Experiment gives Ti3O (P-31c) a = 5.141, c = 9.533 Å (298 K). r²SCAN predicts that Ti₃O in P-31c has a length of lattice vector a of 5.133 Å and a c lattice constant of 9.466 Å.
When MgGeO3 (ilmenite, R-3) is measured, the density is 4.97 g/cm³. PBEsol predicts that MgGeO₃ in C2/m has a length of lattice vector a of 11.09 Å, a unit cell dimension b of 2.949 Å, a c lattice constant of 6.463 Å, a ρ_calc of 4.721 g/cm³, a nearest-neighbor distance averaged over all atoms of 1.876 Å and a lattice angle β of the conventional cell of 105.2 °.
PBEsol gives a (11-20) film of MgZnSe2 (about 8 Å thick) a length of lattice vector a of 6.712 Å, a unit cell dimension b of 7.077 Å, a nearest-neighbor distance averaged over all atoms of 2.434 Å and a thickness between the outermost atoms of 6.694 Å.
PBE gives TiSiC₂ in P6₃mc a length of lattice vector a of 3.193 Å, a c lattice constant of 10.72 Å, a ρ_calc of 3.507 g/cm³, a nearest-neighbor distance averaged over all atoms of 1.940 Å and a shortest interatomic distance d_min of 1.912 Å.